Computed values

TiCoB3(010) surface (Cmcm), outermost layer Co, subsurface B
functional: r²SCAN
azimuthally averaged tensile surface stress: 3.0 N/m

tetragonal WSi2 (I4/mmm), dilute Al solute
functional: r²SCAN
remark: it replaces Si
enthalpy of solution at saturation: -0.22 eV
misfit volume ΔV: 2.0 Å³ per solute atom

CdSO4 (Cmcm), (112) surface, ending in O over O and O, from the bulk band edges
functional: HSE06
ionization energy: 9.0 eV

RbNa2BO3 (Pmmn), Ba_{Rb} center, at the chemical potential limit most favorable to the defect
functional: r2SCAN with HSE06 band edges
remark: further charges may be stable
defect formation energy at mid-gap: 0.07 eV